formula & system & method & remark & total energy minus that of the AbbA BaC structure [meV per unit cell] & vertical distance between the nearest atomic planes of adjacent layers [Å] & potential step ΔV (upper minus lower vacuum) [mV] \\
\hline
bilayer of HfSSe (Se-Hf-S from the bottom) on GaSe with its upper layer shifted 7/12 of the cell's long diagonal from AbbA AcB stacking & letters read from the bottom, capitals for anions, all layers strained to one lattice, AbbA BaC stacking at 1/3 & r2SCAN+rVV10 & not checked against measurements & 0.04 & 3.278 & 10.3 \\